DFT (PBEsol) gives brannerite cadmium metavanadate a magnitude ratio of negative to positive mode contributions to the CTE at room temperature (PBEsol) of 3 %.

DFT (PBEsol) gives Al2TlAsO6 [#149] a magnitude ratio of negative to positive mode contributions to the CTE at room temperature (PBEsol) of 0.0 %.

DFT (PBEsol) gives TlCsO2 [#166] a magnitude ratio of negative to positive mode contributions to the CTE at room temperature (PBEsol) of 0.0 %.